First-principles data

Si$_2$N$_2$O (disilicon dinitride oxide) [Cmc2$_1$], Al substituting for Si neighboring the O vacancy (Al$_\text{Si}$–V$_\text{O}$), charge +1, C1 symmetry by r²SCAN → average Al–N bond length over 3 bonds to the defect Al 1.755 Å, total spin magnetic moment 0 μB